Computed values

Within r2SCAN meta-GGA, ScRuSn (space group I4/mmm) is found to have a CIELAB lightness L* of 78, a colour parameter a* of -6, a CIE 1976 b* coordinate of 2 and a CIE 1976 a,b chroma of 6.

Ti3AlO (space group Cmcm) was studied in r2SCAN meta-GGA, where its CIELAB lightness L* equals 78, its colour parameter a* equals -1, its CIE 1976 b* coordinate equals 2 and its CIE 1976 a,b chroma equals 3.

Within r2SCAN meta-GGA, tetragonal Sn2GaAu7Sb2 (space group I4/mmm) is found to have a CIELAB lightness L* of 87, a colour parameter a* of -1, a CIE 1976 b* coordinate of 5 and a CIE 1976 a,b chroma of 5.

tetragonal Ga10Os3Er2 (space group P4/mbm) was studied in r2SCAN meta-GGA, where its CIELAB lightness L* equals 74, its colour parameter a* equals 0.00, its CIE 1976 b* coordinate equals 0.00 and its CIE 1976 a,b chroma equals 1.

NbMo2Cr (space group F-43m) was studied in r2SCAN meta-GGA, where its CIELAB lightness L* equals 82, its colour parameter a* equals 2, its CIE 1976 b* coordinate equals 1 and its CIE 1976 a,b chroma equals 2.

monoclinic Sn3AuAs (space group C2/m) was studied in r2SCAN+rVV10, where its CIELAB lightness L* equals 78, its colour parameter a* equals 1, its CIE 1976 b* coordinate equals 2 and its CIE 1976 a,b chroma equals 2.

Within r2SCAN meta-GGA, Ta3SiS6 (space group P63/mcm) is found to have a CIELAB lightness L* of 69, a colour parameter a* of -1, a CIE 1976 b* coordinate of -3 and a CIE 1976 a,b chroma of 3.

Within r2SCAN meta-GGA, tetragonal Al2AuCu2PtSc2 (space group P-4m2) is found to have a CIELAB lightness L* of 76, a colour parameter a* of 6, a CIE 1976 b* coordinate of 17 and a CIE 1976 a,b chroma of 18.

Within r2SCAN meta-GGA, trigonal ordered Hf0.25Zr0.75Sb (space group P3m1) is found to have a CIELAB lightness L* of 71, a colour parameter a* of 2, a CIE 1976 b* coordinate of 0.00 and a CIE 1976 a,b chroma of 2.

VFe2Ir (space group P4/mmm) was studied in r2SCAN meta-GGA, where its CIELAB lightness L* equals 86, its colour parameter a* equals -1, its CIE 1976 b* coordinate equals 3 and its CIE 1976 a,b chroma equals 3.

Within r2SCAN meta-GGA, La2Rh3AgAs4 (space group P-4m2) is found to have a CIELAB lightness L* of 69, a colour parameter a* of -1, a CIE 1976 b* coordinate of -2 and a CIE 1976 a,b chroma of 2.

hexagonal GaZr2N (space group P63/mmc) was studied in r2SCAN meta-GGA, where its CIELAB lightness L* equals 79, its colour parameter a* equals -2, its CIE 1976 b* coordinate equals -2 and its CIE 1976 a,b chroma equals 3.

monoclinic Ga2Ni4LaCa2 (space group C2/m) was studied in r2SCAN meta-GGA, where its CIELAB lightness L* equals 79, its colour parameter a* equals 0.00, its CIE 1976 b* coordinate equals 1 and its CIE 1976 a,b chroma equals 1.

orthorhombic Mo2W (space group Cmcm) was studied in r2SCAN meta-GGA, where its CIELAB lightness L* equals 80, its colour parameter a* equals 1, its CIE 1976 b* coordinate equals 0.00 and its CIE 1976 a,b chroma equals 1.

rhombohedral Cu2NiLa (space group R3m) was studied in r2SCAN meta-GGA, where its CIELAB lightness L* equals 80, its colour parameter a* equals 0.00, its CIE 1976 b* coordinate equals 4 and its CIE 1976 a,b chroma equals 4.

tetragonal Al3Au4AgSr2 (space group P-4m2) was studied in r2SCAN meta-GGA, where its CIELAB lightness L* equals 88, its colour parameter a* equals 0.00, its CIE 1976 b* coordinate equals 4 and its CIE 1976 a,b chroma equals 4.

TiPt6Al (space group P4/mmm) was studied in r2SCAN meta-GGA, where its CIELAB lightness L* equals 83, its colour parameter a* equals -1, its CIE 1976 b* coordinate equals -4 and its CIE 1976 a,b chroma equals 4.

orthorhombic Ru4Ba2Ge3As (space group Amm2) was studied in r2SCAN meta-GGA, where its CIELAB lightness L* equals 70, its colour parameter a* equals -2, its CIE 1976 b* coordinate equals 0.00 and its CIE 1976 a,b chroma equals 3.

monoclinic In2IrLa8 (space group C2/m) was studied in r2SCAN meta-GGA, where its CIELAB lightness L* equals 82, its colour parameter a* equals 0.00, its CIE 1976 b* coordinate equals 0.00 and its CIE 1976 a,b chroma equals 0.00.

Within r2SCAN meta-GGA, orthorhombic GaPt5Sc2 (space group Pbam) is found to have a CIELAB lightness L* of 82, a colour parameter a* of -2, a CIE 1976 b* coordinate of 1 and a CIE 1976 a,b chroma of 2.

Within r2SCAN meta-GGA, cubic IrMn4Nb (space group F-43m) is found to have a CIELAB lightness L* of 81, a colour parameter a* of 2, a CIE 1976 b* coordinate of 3 and a CIE 1976 a,b chroma of 3.

Within r2SCAN meta-GGA, orthorhombic MoW6V (space group Cmmm) is found to have a CIELAB lightness L* of 79, a colour parameter a* of 1, a CIE 1976 b* coordinate of 2 and a CIE 1976 a,b chroma of 3.

Within r2SCAN meta-GGA, tetragonal RhV2Ti2 (space group I4/mmm) is found to have a CIELAB lightness L* of 80, a colour parameter a* of 2, a CIE 1976 b* coordinate of 5 and a CIE 1976 a,b chroma of 5.

tetragonal AuPd6Ti (space group P4/mmm) was studied in r2SCAN meta-GGA, where its CIELAB lightness L* equals 86, its colour parameter a* equals 1, its CIE 1976 b* coordinate equals 1 and its CIE 1976 a,b chroma equals 1.

Within r2SCAN meta-GGA, cubic Mo4NbSc (space group F-43m) is found to have a CIELAB lightness L* of 85, a colour parameter a* of -2, a CIE 1976 b* coordinate of 2 and a CIE 1976 a,b chroma of 3.

Within r2SCAN meta-GGA, orthorhombic Al3TaTi2 (space group Cmmm) is found to have a CIELAB lightness L* of 76, a colour parameter a* of 1, a CIE 1976 b* coordinate of 1 and a CIE 1976 a,b chroma of 1.

Within r2SCAN meta-GGA, PrMo2Si2C (space group P4/mmm) is found to have a CIELAB lightness L* of 76, a colour parameter a* of 3, a CIE 1976 b* coordinate of 5 and a CIE 1976 a,b chroma of 6.

Within r2SCAN meta-GGA, rhombohedral NiCo3Ti4 (space group R-3m) is found to have a CIELAB lightness L* of 73, a colour parameter a* of 2, a CIE 1976 b* coordinate of -7 and a CIE 1976 a,b chroma of 7.

Within r2SCAN meta-GGA, CaMg5Sn6 (space group C2/m) is found to have a CIELAB lightness L* of 84, a colour parameter a* of 2, a CIE 1976 b* coordinate of -4 and a CIE 1976 a,b chroma of 4.

Within r2SCAN meta-GGA, CaIn4 (space group C2/m) is found to have a CIELAB lightness L* of 86, a colour parameter a* of 0.00, a CIE 1976 b* coordinate of -2 and a CIE 1976 a,b chroma of 2.

orthorhombic In3CuMg2 (space group Cmcm) was studied in r2SCAN meta-GGA, where its CIELAB lightness L* equals 92, its colour parameter a* equals 0.00, its CIE 1976 b* coordinate equals 1 and its CIE 1976 a,b chroma equals 1.

Within r2SCAN meta-GGA, monoclinic Cu2Pt3Pd2 (space group C2/m) is found to have a CIELAB lightness L* of 87, a colour parameter a* of 1, a CIE 1976 b* coordinate of 4 and a CIE 1976 a,b chroma of 4.